Simulation summary

(001) cubic PtSbAs surface in P2_13, 12.4-Å-thick slab by N12-SX => calculated E_gap 0.36 eV
orthorhombic Pb5CdS3Se3 in Pmm2, chlorine at the sulfur position (Cl_S) (site 1 of 3), substituted fraction x = 1/6 by MACE-MPA-0 (machine-learned potential) => ΔE_sub -0.73 eV
SrPt2CuGa in I-4m2, (100) surface, 6.3 Å film by DFT (PBEsol) => work function 3.80 eV
(010) orthorhombic NbW2Mo3 surface in Cmmm, 14.2-Å-thick slab by HISS => calculated E_gap 0.00 eV
(100) monoclinic Pd2AuAg2In2 surface in C2/m, 9.1-Å-thick slab by optPBE-vdW (remark: doubtful: it includes the strain energy of another functional's geometry) => E_surf 0.90 J m⁻²
(110) tetragonal Ti4CO surface in I4_1md, 9.9-Å-thick slab by DFT (PBEsol) => N(E) within ~0.2 eV of EF 1.076 states/eV per atom
TaAuAg, (110) surface slab, ~8 Å thick, outermost Ag replaced by Cd by MS-PBEl => work function 4.41 eV
(110) tetragonal Y2ZnAl surface in P4/mmm, 7.5-Å-thick slab by r2SCAN meta-GGA => N(E) within ~0.2 eV of EF 0.719 states/eV per atom
DyTlSe2 in R-3m by PET-OMat-S (machine-learned potential) => volume per atom 29.5 Å³/atom
rhombohedral TlAsTe2 in R-3m by SevenNet-l3i5 (machine-learned potential) => C44 19.10 GPa, Poisson's ratio νH in the Hill approximation 0.314, polycrystalline longitudinal elastic wave velocity vl 2.561 km/s, transverse wave speed cT in a polycrystalline solid 1.334 km/s, elastic Debye temperature θD 140.5 K
triclinic Na6Ca3Ge3SeBr17 in P1 by r2SCAN meta-GGA => largest single-site spin moment (m_max) 0.232 μ_B
Pd5Cu5B2 in F-43m, O substituting for B, 1 in 4 by DFT (PBEsol) => N(E) within ~0.4 eV of EF 0.349 states/eV per atom
rhombohedral Ge7Si5C2 in R3m, neutral missing silicon atom (v_Si) (next to 4 Ge), 42-atom cell, μi = μi(pure element) by r2SCAN meta-GGA => defect formation energy 1.51 eV
orthorhombic CsOsNO3 in Pnma, fluorine at the oxygen position (F_O) (3-fold site), substituted fraction x = 1/12 by CAM-B3LYP => calculated energy of the lowest unoccupied state relative to the highest occupied state 5.834 eV, total spin magnetic moment of the cell 1 μ_B, largest single-site spin moment (m_max) 0.319 μ_B
La4AgIn in P4/mmm by DFT (PBEsol) (remark: without LO-TO splitting) => maximum zone-center phonon frequency (no LO-TO splitting) 115 cm^-1
(100) tetragonal Na2AgPO4 surface in I-42m, 7.2-Å-thick slab by HSE06 hybrid DFT => calculated E_gap 1.50 eV
rhombohedral Y8PtSe3S4 in R-3m, neutral selenium antisite on the sulfur site (Se_S) (site 1 of 2), supercell of 64 atoms by DFT (PBEsol) => N(E) within ~0.4 eV of EF 0.469 states/eV per atom
IrPTe, (100) surface slab, thickness ≈ 10 Å, indices referred to the ordered cell, S substituted for the outermost Te by rMGGAC => calculated E_gap 0.00 eV
monoclinic LaYTaNbO8 in C2 by r2SCAN meta-GGA => volume per atom 13.1 Å³/atom
monoclinic Cr2MnZnF8 in C2/m by SOGGA11-X (remark: not the ground state) => calculated widest band gap in the vicinity of the Fermi level 5.234 eV, calculated energy of the lowest unoccupied state relative to the highest occupied state 5.234 eV, largest single-site spin moment (m_max) 4.665 μ_B
hexagonal Ca5Ir3O12 in P-62m, erbium at the calcium position (Er_Ca) (6-fold site), substituted fraction x = 1/10 by PET-OMat-S (machine-learned potential) => ΔE_sub -2.32 eV
monoclinic SrAgO2 in C2/m by DFT (PBEsol) => hole effective mass (harmonic mean over directions) 0.731 m_0, G_Hill 34.28 GPa, Hill-averaged Young's modulus 91.42 GPa, Poisson's ratio νH in the Hill approximation 0.334, polycrystalline longitudinal elastic wave velocity vl 4.697 km/s, transverse wave speed cT in a polycrystalline solid 2.347 km/s
Ta2AuAl, (110) surface slab, ~8 Å thick, outermost Al replaced by Ga by SG4 => N(E) within ~0.2 eV of EF 0.800 states/eV per atom
tetragonal Ba4Mg3Zn in P4/mmm, neutral zinc antisite on the magnesium site (Zn_Mg) (next to 8 Ba and 6 Mg), supercell of 32 atoms by HSE06 hybrid DFT => N(E) within ~0.4 eV of EF 0.791 states/eV per atom
rhombohedral ZrBrCl in R3m, two-dimensional crystal, 3L by BEEF-vdW => cleavage energy 0.23 J m⁻²
(10-11) trigonal La6AuAg2 surface in P-3m1, 8.5-Å-thick slab by DFT (PBEsol) => mean nearest-neighbor separation 3.011 Å, geometric slab thickness excluding atomic radii 6.814 Å, shortest interatomic distance 2.885 Å
hexagonal Na3Ba3PBi2 in P-62m by DFT-LDA => calculated minimum vertical band gap 0.264 eV
HfZr2TiSe8 in C2/m by HSE06+D3 => volume per atom 25.7 Å³/atom
monoclinic Pd5Te in C2/m by optB88-vdW (remark: doubtful: the average over energy may be far from the value at the Fermi level itself, and can even change the other way) => N(E) within ~0.4 eV of EF 0.782 states/eV per atom
monoclinic Sc4Te5Se in C2 by DFT (PBEsol) (remark: doubtful: the gap is so narrow that the bands may be inverted) => electron band mass 0.63 m_0
rhombohedral Na2TcI6 in R-3, two-dimensional crystal, number of layers: 1 by MACE-MPA-0 (machine-learned potential) (remark: doubtful: it includes the strain energy of another functional's geometry) => formation energy per atom -0.76 eV per atom
tetragonal BaEu3Ti4O10 in I4/mmm by DFT (PBEsol) => formation energy per atom -3.00 eV per atom